rev-vdW-DF2 predicts that Sn3WS4Se4 (Pm) has a formation energy of -0.4 eV atom⁻¹.
PBEsol+D3 predicts that BaRb2SiSe4 (I-42m) has a formation energy of -1.2 eV atom⁻¹.
HSE06 gives AuIr5 (P4/mmm) (remark: doubtful: it includes the strain energy of another functional's geometry) a formation energy of 0.2 eV atom⁻¹.
r2SCAN predicts that GaInAg2SeTe3 (Cm) (Cm ordering, 50% unlike pairs) has a formation energy of -0.4 eV atom⁻¹.
GAM predicts that ZnIn2SiO4 (C2/m) has a formation energy of -1.3 eV atom⁻¹.
LAK predicts that SrB2PbS6 (R-3) (remark: doubtful: it includes the strain energy of another functional's geometry) has a formation energy of -0.8 eV atom⁻¹.
SOGGA gives Sr5Se4Te (I4/m) a formation energy of -1.9 eV atom⁻¹.
mBEEF predicts that Al2PdIr2MnTi2 (P-4m2) (remark: doubtful: it includes the strain energy of another functional's geometry) has a formation energy of -0.9 eV atom⁻¹.
MACE-MPA-0+D3(BJ) (machine-learned potential) gives In2CdCu2Se5 (Cm) a formation energy of -0.4 eV atom⁻¹.
BEEF-vdW gives Cu7Al (P2/m) (remark: doubtful: it includes the strain energy of another functional's geometry) a formation energy of 0.0 eV atom⁻¹.
MACE-MPA-0 (machine-learned potential) gives SnNbS4 (Pmmn) (remark: doubtful: it includes the strain energy of another functional's geometry) a formation energy of -0.5 eV atom⁻¹.
PBEsol predicts that Sc5SbBi4 (Immm) has a formation energy of -0.8 eV atom⁻¹.